{"formula": "Ca2MgRhO6", "sg": "R-3", "case": "biaxial ε_∥ = -1.2%, (0001) plane", "xc": "HSE06", "remark": "not the ground state", "max. atomic spin moment m_s [μ_B]": 1.589}
{"formula": "CdMn3Se2Te2", "sg": "R3m", "xc": "r2SCAN", "remark": "not the ground state", "max. atomic spin moment m_s [μ_B]": 4.587}